With r2SCAN meta-GGA, we obtain for FePd2Ni5 [I4/mmm] (remark: without LO-TO splitting) a highest zone-center phonon of 283 cm-1.
Calculations on FrKI2 [R-3m] with PET-MAD-S 1.6 (machine-learned potential) (remark: without LO-TO splitting) yield a highest zone-center phonon of 100 cm-1.
Calculations on IrIn2 [Fm-3m] with PET-OMat-S (machine-learned potential) (remark: without LO-TO splitting) yield a highest zone-center phonon of 137 cm-1.
Calculations on Ba2PtPdGa6 [R-3m] with MACE-MPA-0 (machine-learned potential) (remark: without LO-TO splitting) yield a highest zone-center phonon of 243 cm-1.
Calculations on Cu2BSe3 [Cmc21] with PET-OMAD-S (machine-learned potential) (remark: without LO-TO splitting) yield a highest zone-center phonon of 572 cm-1.
With MEAM (force field), we obtain for V10Co [C2/m] (remark: without LO-TO splitting) a highest zone-center phonon of 254 cm-1.
With MACE-MPA-0 (machine-learned potential), we obtain for Zr2Ni4GaSb [P-3m1] (remark: without LO-TO splitting) a highest zone-center phonon of 228 cm-1.
With SG4, we obtain for Ta3In [P4/mmm] (remark: without LO-TO splitting) a highest zone-center phonon of 185 cm-1.